Computed values

regular Zn-O bond near the a-HfO<sub>2</sub>/a-InGaZnO<sub>4</sub> interface, 0.4 Å into the amorphous HfO2 from interface 1, total charge 0, reaction: Zn-O + H2O → Zn-OH + H-O / RPBE (remark: one path at one site in one model; not checked against measurements) / energy of the initial state relative to the neutral site alone and H2O in the gas 0.69 eV / energy of the transition state relative to the neutral site alone and H2O in the gas 1.84 eV / energy of the final state relative to the neutral site alone and H2O in the gas 0.65 eV